crystal; symmetry; theory; result
VTe2 (vanadium ditelluride); C2/m; r²SCAN+rVV10; "⟨V_Bader⟩(V) 11.4 Å3; ⟨V_Bader⟩(Te) 33.0 Å3"
MnNi3Rh4; Pmma; r²SCAN; "⟨V_Bader⟩(Mn) 9.8 Å3; ⟨V_Bader⟩(Ni) 10.7 Å3; ⟨V_Bader⟩(Rh) 15.0 Å3"
Ba3Al2Te6; C2/c; r²SCAN+rVV10; "⟨V_Bader⟩(Ba) 30.0 Å3; ⟨V_Bader⟩(Al) 7.9 Å3; ⟨V_Bader⟩(Te) 49.9 Å3"
Ac4N2S3; Pnnm; r²SCAN+rVV10; "⟨V_Bader⟩(Ac) 25.1 Å3; ⟨V_Bader⟩(N) 19.6 Å3; ⟨V_Bader⟩(S) 30.8 Å3"
SrCaPt; Pnma; r²SCAN; "⟨V_Bader⟩(Sr) 22.3 Å3; ⟨V_Bader⟩(Ca) 15.9 Å3; ⟨V_Bader⟩(Pt) 46.9 Å3"
Ac2H5; I41/amd; r²SCAN; "⟨V_Bader⟩(Ac) 25.4 Å3; ⟨V_Bader⟩(H) 10.0 Å3"
Sc6Pd5Si; Cmmm; r²SCAN; "⟨V_Bader⟩(Sc) 10.9 Å3; ⟨V_Bader⟩(Pd) 24.8 Å3; ⟨V_Bader⟩(Si) 25.2 Å3"
Ag4Zn3Al2; P-1; r²SCAN; "⟨V_Bader⟩(Ag) 18.6 Å3; ⟨V_Bader⟩(Zn) 14.3 Å3; ⟨V_Bader⟩(Al) 11.9 Å3"
Yb2O2(CO3); Cmcm; r²SCAN; "⟨V_Bader⟩(Yb) 12.2 Å3; ⟨V_Bader⟩(C) 3.2 Å3; ⟨V_Bader⟩(O) 13.1 Å3"
LiCm2OsO6; P21/c; r²SCAN; "⟨V_Bader⟩(Li) 3.0 Å3; mean atomic basin volume of curium from Bader analysis 16.2 Å3; ⟨V_Bader⟩(Os) 10.5 Å3; ⟨V_Bader⟩(O) 12.3 Å3"
Ga2SnBi2; P4/mbm; r²SCAN+rVV10; "⟨V_Bader⟩(Ga) 21.0 Å3; ⟨V_Bader⟩(Sn) 30.4 Å3; ⟨V_Bader⟩(Bi) 30.4 Å3"
fluorite ceria; -; r²SCAN; "⟨V_Bader⟩(Ce) 15.0 Å3; ⟨V_Bader⟩(O) 12.6 Å3"